Simulation summary

1. first intermediate in the aqueous cleavage of the Sb-O bond of Sb(OH)2-OSb(OH)2 (a cluster model of the native oxide of a III-V compound of Sb) by HF, 3 further explicit waters, etchant at 1 mol/L, associative path; at this point: adduct: B3LYP-D4/C-PCM Sb–O(leaving group) distance 2.122 Å, Sb-F bond length (entering group) 2.219 Å, bond angle between the newly attached and departing groups 162 degrees
2. gaseous SbOF3, name: trifluorooxoantimony: ωB97X-D3(BJ) Sb-O internuclear distance 1.780 Å, distance from the antimony centre to a ligand fluorine atom 1.857 Å, angle subtended at Sb by two F atoms 98 degrees, angle subtended at Sb by F and O 119 degrees